First-principles data

Compound; Symmetry; Method; Remark; Formation energy [eV per atom]
Cs4CuBr3; Cmmm; BLYP+SOC; -; -1.40
VNi; P4/mmm; RPA@r²SCAN; -; -0.16
ScLi2Sb; P4/mmm; hybrid DFT (HSE06); doubtful: it includes the strain energy of another functional's geometry; -0.64
LaRhCo2; R-3m; DFT (r2SCAN); -; -0.16
In4P3As; R3m; PET-OMat-S (machine-learned potential); -; -0.23
ScZr4Mg; Cmmm; PET-MAD-S 1.6 (machine-learned potential); -; 0.06
BeZn4Se2Te3; Cm; SevenNet-l3i5 (machine-learned potential); -; -0.55
Au2Al2SeS3; P1; DFT-PBEsol; -; -0.65
CaSrNF; R3m; PET-MAD-S 1.6 (machine-learned potential); -; -2.09
Hf3Sn2SSe9; P3m1; r²SCAN+rVV10+SOC; -; -1.13
VRh3; Pm-3m; RPA@r²SCAN; -; -0.41
Li2Ni3Si; R-3m; DFT (r2SCAN); -; -0.29
LuBi3O4Br4; I4mm; HSE06+D3(BJ); -; -1.75
PtZn; P4/nmm; WC; doubtful: it includes the strain energy of another functional's geometry; -0.33
Y2Sc2InN5; R3m; vdW-DF2; -; -1.43
In6Si5; R-3c; hybrid DFT (HSE06); -; 0.27
ScIrAg6; Fm-3m; PET-MAD-S 1.6 (machine-learned potential); -; 0.06
Ti2NbZn; Fm-3m; DFT (r2SCAN); -; -0.06
Y3SeS2; P-3m1; PET-OMAD-S (machine-learned potential); -; -2.06
Sc2InAl3N6; P3m1; DFT (LDA); doubtful: it includes the strain energy of another functional's geometry; -1.52
Ge8SSe6Te; Cmmm; DFT-PBEsol; -; -0.22
Ti3AlC; Pm-3m; DFT-PBEsol; -; -0.64
CsPH2; Imm2; SOGGA; -; -0.27
Fe4Al3Ge; Im-3m; DFT (r2SCAN); -; -0.09